First-principles data

Task: estimate the r2SCAN result for GeSi6C (space group R3m) (+0.8% uniaxial strain along [1-100]) (remark: without LO-TO splitting).
Answer: top zone-centre optical mode 743 cm⁻¹